{"formula": "rhombohedral BaBiO3", "sg": "R3, no. 146", "case": "Sb dopant on a Bi site (site 2 of 2), substituted fraction x = 1/8", "xc": "DD-r2SCANH", "calculated widest band gap in the vicinity of the Fermi level [eV]": 3.489, "calculated energy gap between occupied and unoccupied states [eV]": 3.489}
{"formula": "rhombohedral InTeS2", "sg": "R-3m, no. 166", "xc": "TM", "calculated electronic band gap [eV]": 0.00}
{"formula": "tetragonal Pb2HfRuO6", "sg": "I4/m, no. 87", "case": "(100) surface plane, 11.3-Å-thick slab", "xc": "HSEsol", "remark": "doubtful: the cell may not be fully relaxed", "calculated electronic band gap [eV]": 1.20}
{"formula": "ZrTaRu", "sg": "I4mm", "xc": "LDA", "remark": "doubtful: it includes the strain energy of another functional's geometry", "formation energy from the elements [eV/atom]": -0.34}